Computed values

Crystal & Space group & Method & Total magnetic moment per atom [μ_B/atom] \\
\hline
Sc4Ir5In & R-3m & PBE & 0.0 \\